Simulation summary

HSE06+D3(BJ) predicts that a free-standing 2D crystal of VPt2S4Te2 (space group No. 12) (number of layers: 1) has a calculated bandgap energy of 0.0 eV.